Computed values

According to HSE06, CaMg3Zn [I4mm, no. 107] has a density of states N(E) averaged over approximately EF ± 0.2 eV of 0.524 states/eV per atom. At the GGA-PBEsol level, BaCu2O4 [I41/a] shows a GH of 31.66 GPa, an aggregate Young's modulus Y (VRH) of 86.88 GPa, a second-order elastic constant C11 of 141.3 GPa, a second-order elastic constant C12 of 78.16 GPa and a second-order elastic constant C13 of 90.69 GPa. At the r²SCAN level, Zr2Cr3Ir [R-3m] (on the lattice of Zr2V3Ir) shows a density of states N(E) averaged over approximately EF ± 0.2 eV of 1.186 states/eV per atom. At the PET-OMAD-S (machine-learned potential) level, Sc2MoAlGa2 [C2/m, no. 12] shows a ΔHf of -0.48 eV/atom. According to PET-MAD-S 1.6 (machine-learned potential), LiScAuAl [F-43m, no. 216] has a GH of 47.68 GPa, an aggregate Young's modulus Y (VRH) of 121.5 GPa, a second-order elastic constant C11 of 126.5 GPa, a second-order elastic constant C12 of 71.60 GPa, a second-order elastic constant C44 of 69.03 GPa and a Poisson's ratio (Hill) of 0.275. At the GGA-PBEsol level, Ra4Sr2Se3S3 [C2, no. 5] shows a static εr of 15.3. According to HSE06, Cs2NaInBr4 [P2/m, no. 10] has a minimum optical phonon frequency ω_min at the Γ point (imaginary modes negative) of 19.87 cm⁻¹. According to GGA-PBEsol, Ti3Mo2Ni [P4/mmm, no. 123] has a second-order elastic constant C33 of 282.3 GPa, a second-order elastic constant C44 of 26.74 GPa, a ħω_p (directional average) of 5.216 eV, an ab-plane unscreened plasma frequency of 5.626 eV, an intraband plasma energy for polarisation parallel to the c axis of 4.280 eV and a directionally averaged resistivity–mean free path product of 7.475 10⁻¹⁶ Ω m². At the r2SCAN+SOC level, Ti4Ni4In2BiSb [I-4, no. 82] ((001) plane strained biaxially by -1%) shows an E_strained − E_unstrained of 2.810 meV atom⁻¹ and an average in-plane normal stress (+ tensile, − compressive) of -2.617 GPa. Experimentally, unstrained Nb3Si (A15, Pm-3n) has a band gap of 0 eV (a metal, no gap). At the HSE06 level, A15 Nb3Si ((001) plane strained biaxially by +2%) shows a theoretical band gap of 0.00 eV. According to LDA, t-lanthanum niobate (remark: doubtful: it includes the strain energy of another functional's geometry) has a ΔHf of -3.51 eV/atom. According to GGA-PBEsol, RbZnAs [P4/nmm, no. 129] has a minimum optical phonon frequency ω_min at the Γ point (imaginary modes negative) of 54.12 cm⁻¹. According to GGA-PBEsol, NaBeAs [P4/nmm] has a second-order elastic constant C13 of 22.58 GPa, a second-order elastic constant C33 of 68.55 GPa, a second-order elastic constant C44 of 30.60 GPa, a Poisson's ratio (Hill) of 0.225, a polycrystalline longitudinal sound velocity of 5.107 km/s and a S-wave velocity of the polycrystalline material of 3.042 km/s. According to HSE06, Ta4ZrVN6 [P-6] (on the lattice of Ta4NbVN6) has a density of states N(E) averaged over approximately EF ± 0.4 eV of 0.129 states/eV per atom. According to PET-MAD-S 1.6+D3(BJ) (machine-learned potential), HgMg5S4Te2 [R3, no. 146] has a ΔHf of -1.23 eV/atom. At the GGA-PBEsol level, HfPt [Cmcm] (on the lattice of TiPt) shows a density of states N(E) averaged over approximately EF ± 0.2 eV of 0.595 states/eV per atom, a mean Fermi speed of 3.922 10⁵ m/s, a ħω_p (directional average) of 4.484 eV and a directionally averaged resistivity–mean free path product of 12.16 10⁻¹⁶ Ω m². According to r²SCAN, BaZrSiO5 [C2/c, no. 15] has a ⟨ε∞⟩ of 3.557 and a n_avg (long-wavelength limit, mean over directions) of 1.886. At the PET-OMat-S (machine-learned potential) level, A-type gadolinia ((10-10) plane strained biaxially by -1.2%) shows a minimum optical phonon frequency ω_min at the Γ point (imaginary modes negative) of 99.96 cm⁻¹. According to GGA-PBEsol, Ge3Pb3C2 [R3m, no. 160] has a V/N of 21.0 Å³/atom. According to GGA-PBEsol, SnNbAsO6 [P312, no. 149] has a hole effective mass (harmonic mean over directions) of 1.383 mₑ. According to r2SCAN+D4, NaAg4Cl5 [I4/mmm, no. 139] (uniaxial strain ε = -0.75% along [001]) has a theoretical lowest direct band-gap energy E_dir of 2.991 eV. According to r²SCAN, β-W-type Nb3In ((110) plane strained biaxially by -1%) has a density of states N(E) averaged over approximately EF ± 0.2 eV of 1.373 states/eV per atom, an E_strained − E_unstrained of -0.438 meV atom⁻¹ and an average in-plane normal stress (+ tensile, − compressive) of -0.392 GPa. At the HSE06 level, ZrPSe [Immm] shows a V/N of 19.0 Å³/atom. At the HSE06 level, Mg2Si2PSb3 [C2, no. 5] shows a ΔHf of -0.19 eV/atom. At the WC level, Ti6Zn2C [P4/mmm, no. 123] shows a density of states N(E) averaged over approximately EF ± 0.2 eV of 0.901 states/eV per atom. According to HSE06, beta-KrF2 [P42/mnm] (at 1.5 GPa) has a theoretical lowest direct band-gap energy E_dir of 4.937 eV. According to GGA-PBEsol, LiHBrI [Pm] has a V/N of 25.8 Å³/atom. At the r2SCAN+rVV10 level, Cd2ZnS3 [P6_3mc, no. 186] shows a V/N of 23.1 Å³/atom. According to HSE06, TiWCoCu [Pmmm] has a S-wave velocity of the polycrystalline material of 2.577 km/s and a θD from elastic constants of 365.3 K. Experimentally, Mn3Ge (D0_22, I4/mmm) has a saturation moment per atom of 0.23 μB (298 K, composition Mn3.4Ge). At the vdW-DF2 level, Mn3Ge [P6_3/mmc, no. 194] shows a net magnetization of 1.19 Bohr magnetons per atom. According to revTPSS, Hf4PdGa [I422, no. 97] has a theoretical band gap of 0.00 eV. At the GGA-PBEsol level, Ge3Si2C [I-4m2, no. 119] (2.5 GPa) shows a density of states N(E) averaged over approximately EF ± 0.2 eV of 0.055 states/eV per atom.